PBEsol+SOC gives ZnIrScY (space group No. 216) a ΔE_f of -0.6 eV atom⁻¹.